Computed values

Q: What does rev-vdW-DF2 give for the band of the antisymmetric Si-O stretch of O bonded to two Si (the 3rd highest in wavenumber of 3 such; one mode per cell) on amorphous SiO2 bearing 2.1 O-bound trimethylsilyl (TMS) groups and 2.1 OH per square nanometer (in-plane cell area of 1.5 nm²) (remark: not checked against measurements; one small patch, and a learned potential made the glass)?
A: The IR intensity per cell from the dynamic dipole normal to the surface is 42 km/mol.

Task: estimate the DFT (r2SCAN) result for an O atom (bonded to 2 Ga and 1 Zn; 3.53 Å from the defect) at an O vacancy (charge 0; the missing O was bonded to 1 In and 3 Ga; nearest metals Ga at 1.8 Å, Ga at 2.3 Å, Ga at 2.3 Å, In at 2.4 Å and Ga at 3.6 Å) in amorphous InGaZnO4 (remark: not checked against measurements; a learned potential made the glass; it may ionize in a larger cell; with the core hole its sign may differ).
Answer: initial-state chemical shift of the O 1s binding energy from its mean in the defect-free film -0.19 eV and initial-state O 1s core-level binding energy shift relative to the same atom in the defect-free structure -0.21 eV